DFT results

crystal & space group & case & method & remark & result & observed \\
\hline
NiZn$_3$Ru$_4$P$_4$ & P$\bar{4}$3m & - & WC & doubtful & density of states within about 0.4 eV of the Fermi level 0.545 states/eV per atom & - \\
InSrO$_6$I & P312 & - & PBEsol & without LO-TO splitting & highest zone-center phonon frequency 678 cm⁻¹ & - \\
ZrRb$_2$Cl$_2$Br$_4$ & C2/m & at the lattice parameters of Rb$_2$TiCl$_2$Br$_4$ & LDA & - & computed smallest direct gap 2.716 eV & - \\
AlAs$_5$GaIn$_3$ & Imm2, #44 & - & r2SCAN & - & density 5.192 g/cm³; mean distance to the nearest neighbour 2.541 Å; lattice constant a 4.188 Å; lattice constant b 4.188 Å; lattice constant c 29.75 Å; mean distance from the As site to its 4 nearest neighbours 2.570 Å & - \\
PbBrI & R$\bar{3}$m & - & SevenNet-0+D3(BJ) (machine-learned potential) & - & volume 38 Å³ per atom & - \\
NaCuC2 & P4/mmm & - & GW (G₀W₀@r²SCAN) & - & computed band gap 2.0 eV & - \\
CaRbSbCl$_6$ & P312 & - & HISS+SOC & - & bulk modulus 13 GPa & - \\
Cr7Ge & Pm-3 & -1% biaxial strain in the (001) plane & PBEsol & - & lowest optical phonon at the zone centre (negative if imaginary) 160.7 cm⁻¹ & - \\
CuCa$_2$O$_2$F$_2$ & I4/mmm & - & PBEsol+DMFT & - & computed band gap 0.8 eV & - \\
BeRbK$_3$P$_2$ & R3m & - & r2SCAN & - & mean electronic relative permittivity 4.007; long-wavelength refractive index (mean over directions) 2.002 & - \\
Al$_3$Zr & Pm$\bar{3}$m & at a pressure of 12 GPa & r2SCAN & - & lattice constant a 3.964 Å; density 4.591 g/cm³; mean distance to the nearest neighbour 2.803 Å & Al3Zr (tetragonal, I4/mmm) at ambient pressure: density 4.1 g/cm³; Al3Zr (L1_2, Pm-3m) at ambient pressure: a = 4.073 Å (metastable cubic phase) \\
In$_3$LuO$_4$F$_4$ & P1 & - & WC & doubtful: it includes the strain energy of another functional's geometry & energy of mixing from InOF and LuOF in the P21/c structure 10.66 meV/atom & - \\
Cr2FeAl & Pmmm & -2.4% biaxial strain in the (001) plane & SCAN+rVV10 & doubtful & net magnetic moment 0.2 μB per atom & - \\
Cs3AuCl2 & I4/mmm & - & r2SCAN & - & formation energy -1.6 eV per atom & - \\
MnFe2Si & Fm-3m & +0.75% uniaxial strain along [001] & MS0 & - & density of states within about 0.2 eV of the Fermi level 0.399 states/eV per atom; mean Fermi velocity 1.957 10⁵ m/s; spin polarisation near the Fermi level 100 %; largest spin moment on one atom 2.472 μB; energy relative to the unstrained cell -18.93 meV/atom; uniaxial stress, positive in tension -8.865 GPa & - \\
Sc$_2$GeSe & P6$_3$/mmc & - & PBEsol & - & computed band gap 0.0 eV & - \\
Ga$_5$Zn$_3$ & R$\bar{3}$m & - & PBEsol & - & bulk modulus 67 GPa & - \\
Ga$_2$O$_3$ & R$\bar{3}$ & at a pressure of 6 GPa & PBEsol & - & computed smallest direct gap 3.212 eV & Ga2O3 (β, C2/m) at ambient pressure: smallest direct gap 4.9 eV (ARPES) \\
CuLaSi & P6$_3$/mmc & uniaxial [11$\bar{2}$0] strain of -4.5% & HSE06 & - & computed band gap 0.0 eV & - \\
MoW$_5$N$_6$ & P3m1 & - & AM05 & - & volume 11 Å³ per atom & - \\
IrPbCsH$_6$ & P3m1 & - & rSCAN & - & mean electron effective mass 0.95 electron masses & - \\
Sb$_3$AlPAs$_3$ & R3m & - & HSE06 & - & computed band gap 0.0 eV & - \\
Nb3Cr & Immm & - & HISS & - & volume 16 Å³ per atom & - \\
V4MoAl & P4/mmm & - & PBEsol & - & bulk modulus 189 GPa & - \\
SnCdAg$_2$Te$_4$ & I$\bar{4}$2m & - & revTPSS & doubtful: it includes the strain energy of another functional's geometry & formation energy -0.1 eV per atom & - \\
MoHgF$_6$ & R$\bar{3}$m & - & HSE06 & - & computed smallest direct gap 0.946 eV & - \\
In$_6$P$_4$AsSb & P3m1 & - & HSE06 & - & formation energy -0.3 eV per atom & - \\
Au$_2$Na$_2$Se$_3$S & Amm2 & - & WC & doubtful: it includes the strain energy of another functional's geometry & formation energy -0.5 eV per atom & - \\
Ag$_4$NaBr$_5$ & I4/mmm & - & PBEsol+D3(BJ) & - & hole mass (harmonic mean over directions) 0.678 m_e & - \\
GaW$_3$ & Pm$\bar{3}$n & - & TM & - & formation energy 0.0 eV per atom & - \\
CsHgBrICl & P21/m & - & LAK & - & hole mass (harmonic mean over directions) 1.522 m_e & - \\
CaSrNCl & R$\bar{3}$m & - & r²SCAN+D4 & - & hole mass (harmonic mean over directions) 2.699 m_e; energy relative to the P63mc structure -4.93 meV/atom & - \\